{"compound": "BaSr3Ni", "space_group": "#107", "method": "r2SCAN+rVV10", "formation energy [eV/atom]": 0.04}
{"compound": "Zn4B6O13", "space_group": "I-43m", "system": "(110) surface, ending in half a plane of Zn over 3 O, from the bulk band edges", "method": "DFT (r2SCAN)", "ionization energy [eV]": 7.79}